Simulation summary

| crystal | symmetry | case | method | magnetic moment [μB/atom] |
|---|---|---|---|---|
| tetragonal Fe3Ni4Ge | P4/mmm | pressure: 8 GPa | PBEsol+SOC | 1.17 |